DFT results

1. LuPb2 (I4/mmm), (100) surface, 11.5 Å film: DFT-HSE06 work function 3.50 eV
2. Ca$_{4}$Zn$_{3}$Cu$_{3}$Al$_{2}$ intermetallic (#6): DFT-r2SCAN density 4.399 g/cm³, mean distance to the nearest neighbour 2.807 Å, lattice constant a 5.488 Å, lattice constant b 8.650 Å, lattice constant c 5.491 Å, β of the conventional cell 119.5 °
3. MgInBi (F-43m), neutral In-on-Mg antisite, 24-atom cell, from the pure elements: DFT-r2SCAN (remark: doubtful) defect formation energy 0.72 eV
4. Ag$_{2}$CaGeF$_{8}$ (#65): PET-MAD-S 1.6 (machine-learned potential) lowest optical phonon at the zone centre (negative if imaginary) -55.95 cm⁻¹
5. ZrIrP (zirconium iridium phosphide) (#62): optB88-vdW theoretical band gap 0.00 eV
6. La$_{2}$ScRh$_{4}$Si$_{3}$ (lanthanum scandium rhodium silicide) (#21): HSE03 density of states within about 0.4 eV of the Fermi level 0.464 states/eV per atom
7. Mg$_{2}$CdZn$_{2}$O$_{5}$ (magnesium cadmium zinc oxide) (#5), V$_{O}$[0] defect (next to 2 Mg and 2 Zn), simulation box of 30 atoms: DFT-HSE06 theoretical widest gap near the Fermi level 2.578 eV, theoretical gap between filled and empty levels 2.578 eV
8. HfTiNi$_{4}$ intermetallic (#216), Cu$_{Ni}$ defect, 1 out of 16: DFT-HSE06 density of states within about 0.4 eV of the Fermi level 0.512 states/eV per atom
9. Bi$_{11}$Pd$_{12}$AsSb$_{4}$ (#1): DFT-r2SCAN density of states within about 0.4 eV of the Fermi level 0.451 states/eV per atom
10. Si$_{3}$C$_{2}$Ge (#115), C$_{i}$[0] defect, 48-atom supercell, elemental reference states: DFT-PBEsol (remark: doubtful) defect formation energy 2.41 eV
11. ZrPtSi (P-62m): DFT-HSE06 theoretical band gap 0.00 eV
12. TaVSi (tantalum vanadium silicide) (#62), (001) face, d$_{slab}$ = 15.7 Å: DFT-PBEsol work function 4.50 eV
13. Sr$_{2}$Ru$_{3}$O$_{8}$ (strontium ruthenium oxide) (#12), V$_{Ru}$[0] defect (site 1 of 2), simulation box of 26 atoms: DFT-HSE06 density of states within about 0.4 eV of the Fermi level 0.090 states/eV per atom, spin polarisation near the Fermi level 98.36 %, net spin moment of the cell 8 μB, largest spin moment on one atom 1.869 μB
14. Cs$_{2}$PtP$_{2}$ (cesium platinum phosphide) (#63), V$_{Cs}$[0] defect (14-fold site), 30-atom supercell, elemental reference states: vdW-DF-cx (remark: doubtful: it includes the strain energy of another functional's geometry) defect formation energy 2.09 eV
15. ScHf$_{2}$Si$_{2}$ (scandium hafnium silicide) (#127), (100) face, d$_{slab}$ = 3.5 Å: DFT-PBEsol surface energy 2.38 J/m2
16. Ti2Al2Hf2C5 (R-3m), O substituting for C (5-fold site), 1 in 15: DFT-PBEsol substitution energy -4.21 eV
17. ZnCa$_{2}$NSb (#11): DFT-r2SCAN volume 21.8 Å³/atom
18. La3CBi (Pm-3m): MACE-MPA-0 (machine-learned potential) longitudinal speed of sound in a polycrystal 3.303 km/s, transverse speed of sound in a polycrystal 1.744 km/s, elastic Debye temperature 192.1 K
19. ZnCaAsCl (#166), sheet, 1L: DFT (LDA) cleavage energy 0.25 J/m2
20. Sc$_{2}$MnGe$_{2}$ (scandium manganese germanide) (#127), (100) face, d$_{slab}$ = 6.5 Å: PET-OMat-S (machine-learned potential) (remark: not the ground state) surface energy 1.59 J/m2
21. Al$_{8}$Ge (aluminum germanide) (#139), Ge$_{Al}$[0] defect (next to 11 Al and 1 Ge), 27-atom host supercell, Ge-rich regime: SCAN+rVV10 (remark: doubtful: it includes the strain energy of another functional's geometry) defect formation energy 0.30 eV
22. aluminum bismuth selenide (AlBi2Se4) (Pbam, orthorhombic): DFT-r2SCAN energy of formation -0.47 eV/atom
23. chalcopyrite CdGeP2 (I-42d), Na substituting for Cd, 1 in 10: DFT-r2SCAN substitution energy 1.02 eV
24. Li$_{2}$O (lithium oxide) (#136), (110) face, d$_{slab}$ = 12.1 Å: DFT-r2SCAN ionization energy 3.24 eV